{"formula": "tantalum at a Σ5 coincidence-site-lattice symmetric tilt boundary in fcc Rh, (210) plane and [001] tilt axis", "case": "dopant on Rh site, 1.24 dopant atoms/nm²", "xc": "r2SCAN", "nearest-neighbour Ta–Rh spacing (minimum) [angstrom]": 2.60, "q_Bader(Ta solute) [e]": 1.62, "expansion normal to the boundary relative to the clean boundary [angstrom]": 0.02}